Simulation summary

Boltzmann transport with scattering in proportion to the density of states (r2SCAN's bands fitted to HSE06's, with spin-orbit coupling) gives triclinic BiZn2VO6 (P-1) (temperature: 900, bands: hse06, doping: 19) an n-type Seebeck coefficient S (10¹⁹ cm⁻³, 900 K, DOS-proportional scattering) of -603 μV K⁻¹ and a S (p = 10¹⁹ cm⁻³, T = 900 K, 1/τ ∝ DOS) of 527 μV K⁻¹.